crystal & symmetry & functional & Bader partial charge averaged over Ca sites [e] & Bader partial charge averaged over Cu sites [e] & Bader partial charge averaged over Zn sites [e] \\
\hline
CaCu$_4$Zn$_4$ & I4/m & r2SCAN & 1.44 & -0.26 & -0.10 \\